Simulation summary

[PBEsol] MgSn2Br6 (space group P-31m): C13 = 28.54 GPa, C33 = 44.29 GPa, C44 = 18.45 GPa, ν (Hill average) = 0.353, longitudinal sound velocity v_l (polycrystalline) = 3.266 km s⁻¹, polycrystalline shear wave velocity = 1.558 km s⁻¹
[PBE+D3] B2NP (space group Cm, #8), zinc incorporated on the boron sublattice (site 4 of 6), 16.7% Zn-doped: computed energy gap between occupied and unoccupied states = 0.000 eV